Calculated properties

1. Cs2TlVF6, (110) film, about 13 Å thick: HSE06 (remark: doubtful) electron affinity 2.6 eV
2. Pd2PtSe3Te3 (space group R3, No. 146), freestanding sheet, 1L nanosheet: r²SCAN+rVV10 (remark: doubtful) electron affinity 4.2 eV